Computed values

* bare α-quartz SiO2(0001) closed by siloxane bridges, etch step (*O)3SiF + HCl(g) → (*O)2SiClF + *OH (HCl breaking the Si-O back bond; once the site has reacted with 1 HF), simulation cell of 1.44 nm²: r²SCAN+rVV10 (remark: this method missed its lab check on barriers) ΔE‡ relative to the adsorbed reactants 1.37 eV, barrier height relative to the separated reactants 1.13 eV, activation energy of the reverse reaction 0.35 eV, overall forward barrier (maximum energy rise between any two states in reaction order) 1.37 eV